DFT results

## amorphous Al2SiO5, reaction Si-O + H2 → Si-H + H-O of one molecule with one Si-O bond, at one 1.61 Å bond picked as typical, with the attacked Si bonded to 4 O, and the leaving O to 2 Si at an angle of 144° to the bond, with the molecule beside it, before it reacts
r2SCAN+rVV10 results
remark: a learned potential made the glass
interatomic distance from the attacked Si center to the leaving-group O: 1.61 Å
r(Si_attacked–H_mol) for the molecule's attacking atom: 3.57 Å
r(attacking H···transferred H): 0.75 Å
O(leaving)–H(transferred) distance: 4.35 Å